[LAK on r2SCAN geometries] amorphous In-Ga-Zn oxide (In:Ga:Zn = 2:1:2), O atom (bonded to 1 In, 1 Ga and 2 Zn; 3.11 Å from the defect) at interstitial H (charge -1; as H on metal; nearest metals Zn at 1.6 Å, Ga at 1.8 Å, In at 3.0 Å, Zn at 3.5 Å and In at 3.5 Å) (remark: such values missed their lab check; a learned potential made the glass; usually not the lowest form at this charge; includes a lasting rearrangement of the glass): ¹⁷O quadrupole coupling constant (C_Q) = -1.56 MHz
[LAK on r2SCAN geometries] amorphous oxide of In and Ga in the atomic ratio 3:1, O atom (bonded to 3 In; 3.30 Å from the defect) at interstitial H (charge +1; as a hydroxyl; nearest metals Ga at 2.3 Å, In at 2.6 Å, In at 2.8 Å, In at 3.0 Å and In at 3.0 Å) (remark: such values missed their lab check; a learned potential made the glass): ¹⁷O quadrupole coupling constant (C_Q) = 3.99 MHz
[HSE06 on r2SCAN geometries] In-Ga-Zn oxide (amorphous, 2:1:1 metal atomic ratio), O atom (bonded to 2 In, 1 Ga and 1 Zn; 2.90 Å from the defect) at an O vacancy (charge 0; the missing O was bonded to 2 In and 1 Ga; nearest metals Ga at 1.6 Å, In at 1.9 Å, In at 2.6 Å, Zn at 2.7 Å and Zn at 2.9 Å) (remark: such values missed their lab check; a learned potential made the glass): ¹⁷O quadrupole coupling constant (C_Q) = 3.79 MHz
[r2SCAN meta-GGA] In-Ga-Zn oxide (amorphous, 3:1:1 metal atomic ratio), O atom (bonded to 3 In; 3.24 Å from the defect) at interstitial H (charge +1; as a hydroxyl; nearest metals Ga at 2.6 Å, In at 2.6 Å, In at 2.6 Å, In at 3.0 Å and Zn at 3.2 Å) (remark: such values missed their lab check; a learned potential made the glass): ¹⁷O quadrupole coupling constant (C_Q) = 4.95 MHz, quadrupolar asymmetry parameter ηQ = 0.66
[HSE06 on r2SCAN geometries] amorphous InGaZnO4 (cooled at 3 K/ps), O atom (bonded to 1 In, 1 Ga and 2 Zn; 2.79 Å from the defect) at interstitial H (charge -1; as H on metal; nearest metals Zn at 1.7 Å, In at 1.8 Å, In at 2.8 Å, Ga at 3.3 Å and Zn at 3.5 Å) (remark: such values missed their lab check; a learned potential made the glass; usually not the lowest form at this charge): ¹⁷O quadrupole coupling constant (C_Q) = -3.10 MHz
[r2SCAN meta-GGA] amorphous In2O3, O atom (bonded to 4 In; 3.00 Å from the defect) at interstitial H (charge -1; as a hydroxyl; nearest metals In at 2.6 Å, In at 2.7 Å, In at 3.0 Å, In at 3.2 Å and In at 3.2 Å) (remark: such values missed their lab check; a learned potential made the glass; it may ionize in a larger cell; metals trap two of the electrons, and in HSE06 such forms are almost never as stable as charge +1; includes a lasting rearrangement of the glass): ¹⁷O quadrupole coupling constant (C_Q) = 2.75 MHz, quadrupolar asymmetry parameter ηQ = 0.67
[LAK on r2SCAN geometries] amorphous oxide of In and Zn in the atomic ratio 1:5, O atom (bonded to 1 In and 3 Zn; 3.91 Å from the defect) at an O vacancy (charge +2; the missing O was bonded to 4 Zn; nearest metals Zn at 2.0 Å, Zn at 2.4 Å, Zn at 2.4 Å, Zn at 2.5 Å and Zn at 3.2 Å) (remark: such values missed their lab check; a learned potential made the glass; includes a lasting rearrangement of the glass): ¹⁷O quadrupole coupling constant (C_Q) = 2.33 MHz
[LAK on r2SCAN geometries] In-Ga-Zn oxide (amorphous, 1:3:2 metal atomic ratio), O atom (bonded to 2 Ga and 1 Zn at 1.85 to 1.94 Å) (the lower in coupling of 2 such), defect-free, quenched sample 1 (remark: such values missed their lab check; a learned potential made the glass): ¹⁷O quadrupole coupling constant (C_Q) = 5.13 MHz
[LAK on r2SCAN geometries] amorphous In-Ga-Zn oxide (In:Ga:Zn = 1:3:6), O atom (bonded to 2 Ga and 1 Zn; 2.73 Å from the defect) at interstitial H (charge +1; as a hydroxyl; nearest metals Zn at 2.4 Å, Ga at 2.4 Å, Ga at 2.5 Å, Ga at 2.5 Å and Zn at 2.6 Å) (remark: such values missed their lab check; a learned potential made the glass; includes a lasting rearrangement of the glass): ¹⁷O quadrupole coupling constant (C_Q) = 4.22 MHz
[HSE06 on r2SCAN geometries] amorphous In-Ga-Zn oxide (In:Ga:Zn = 2:1:3), O atom (bonded to 2 In and 2 Zn; 2.85 Å from the defect) at interstitial H (charge +1; as a hydroxyl; nearest metals In at 2.3 Å, Zn at 2.5 Å, In at 2.6 Å, Zn at 3.0 Å and In at 3.1 Å) (remark: such values missed their lab check; a learned potential made the glass): ¹⁷O quadrupole coupling constant (C_Q) = -2.62 MHz
[r2SCAN with semicore states] amorphous oxide of In and Ga in the atomic ratio 1:2, O atom (bonded to 2 In and 1 Ga at 1.95 to 2.27 Å), defect-free, quenched sample 1 (remark: such values missed their lab check; a learned potential made the glass): ¹⁷O quadrupole coupling constant (C_Q) = 5.23 MHz
[r2SCAN meta-GGA] In-Ga-Zn oxide (amorphous, 5:1:6 metal atomic ratio), O atom (bonded to 1 In and 3 Zn; 2.72 Å from the defect) at an O vacancy holding one H (charge +1; as H on metal; the missing O was bonded to 1 In and 3 Zn; nearest metals Zn at 1.8 Å, In at 2.1 Å, Zn at 2.4 Å, Zn at 2.4 Å and In at 3.6 Å) (remark: such values missed their lab check; a learned potential made the glass; the sign means little, as η is near 1): ¹⁷O quadrupole coupling constant (C_Q) = -3.86 MHz, quadrupolar asymmetry parameter ηQ = 0.99
[HSE06 on r2SCAN geometries] In-Ga-Zn oxide (amorphous, 2:2:1 metal atomic ratio), O atom (bonded to 3 In and 1 Zn at 2.01 to 2.26 Å), defect-free, quenched sample 1 (remark: such values missed their lab check; a learned potential made the glass): ¹⁷O quadrupole coupling constant (C_Q) = -1.54 MHz
[r2SCAN meta-GGA] amorphous Ga2O3, O atom (bonded to 3 Ga; 3.16 Å from the defect) at an O vacancy holding two H (charge +2; as one H on metal and a hydroxyl; the missing O was bonded to 3 Ga; nearest metals Ga at 1.8 Å, Ga at 1.8 Å, Ga at 2.6 Å, Ga at 3.1 Å and Ga at 3.5 Å) (remark: such values missed their lab check; a learned potential made the glass): ¹⁷O quadrupole coupling constant (C_Q) = 6.83 MHz, quadrupolar asymmetry parameter ηQ = 0.16
[r2SCAN meta-GGA] amorphous oxide of In and Zn in the atomic ratio 1:1, O atom (bonded to 2 In and 2 Zn; 3.82 Å from the defect) at interstitial H (charge +1; as a hydroxyl; nearest metals Zn at 2.5 Å, Zn at 2.6 Å, Zn at 2.6 Å, Zn at 2.7 Å and Zn at 2.7 Å) (remark: such values missed their lab check; a learned potential made the glass; the structure isn't a minimum in HSE06; includes a lasting rearrangement of the glass): ¹⁷O quadrupole coupling constant (C_Q) = -1.95 MHz, quadrupolar asymmetry parameter ηQ = 0.81
[r2SCAN with semicore states] In-Ga-Zn oxide (amorphous, 1:1:2 metal atomic ratio), O atom (bonded to 3 In and 1 Zn at 1.96 to 2.27 Å), defect-free, quenched sample 3 (remark: such values missed their lab check; a learned potential made the glass; the sign means little, as η is near 1): ¹⁷O quadrupole coupling constant (C_Q) = -1.46 MHz
[HSE06 on r2SCAN geometries] In-Ga-Zn oxide (amorphous, 5:1:3 metal atomic ratio), O atom (bonded to 3 In; 3.07 Å from the defect) at an O vacancy holding two H (charge 0; as two H on metals; the missing O was bonded to 3 In and 1 Zn; nearest metals In at 2.0 Å, In at 2.5 Å, Zn at 2.5 Å, In at 2.7 Å and In at 2.8 Å) (remark: such values missed their lab check; a learned potential made the glass; includes a lasting rearrangement of the glass): ¹⁷O quadrupole coupling constant (C_Q) = 6.33 MHz
[r2SCAN with semicore states] amorphous oxide of In and Ga in the atomic ratio 2:1, O atom (bonded to 2 In and 1 Ga at 1.84 to 2.21 Å), defect-free, quenched sample 2 (remark: such values missed their lab check; a learned potential made the glass): ¹⁷O quadrupole coupling constant (C_Q) = 6.08 MHz
[LAK on r2SCAN geometries] In-Ga-Zn oxide (amorphous, 4:2:3 metal atomic ratio), O atom (bonded to 2 In and 2 Zn; 2.75 Å from the defect) at an O vacancy holding one H (charge -1; as H on metal; the missing O was bonded to 2 In and 1 Ga; nearest metals Ga at 1.7 Å, In at 2.1 Å, Zn at 2.7 Å, In at 3.4 Å and Zn at 3.5 Å) (remark: such values missed their lab check; a learned potential made the glass; it may ionize in a larger cell; metals trap two of the electrons, and in HSE06 such forms are almost never as stable as charge +1; includes a lasting rearrangement of the glass; the sign means little, as η is near 1): ¹⁷O quadrupole coupling constant (C_Q) = -2.03 MHz
[r2SCAN meta-GGA] amorphous In-Ga-Zn oxide (In:Ga:Zn = 3:1:2), O atom (bonded to 1 In, 1 Ga and 1 Zn; 3.66 Å from the defect) at interstitial H (charge -1; as H on metal; nearest metals Zn at 1.6 Å, In at 2.1 Å, Zn at 2.6 Å, Zn at 2.7 Å and Zn at 3.1 Å) (remark: such values missed their lab check; a learned potential made the glass; usually not the lowest form at this charge): ¹⁷O quadrupole coupling constant (C_Q) = 5.28 MHz, quadrupolar asymmetry parameter ηQ = 0.65
[LAK on r2SCAN geometries] amorphous oxide of In and Ga in the atomic ratio 1:5, O atom (bonded to 2 In and 2 Ga at 1.87 to 2.25 Å), defect-free, quenched sample 2 (remark: such values missed their lab check; a learned potential made the glass): ¹⁷O quadrupole coupling constant (C_Q) = -3.22 MHz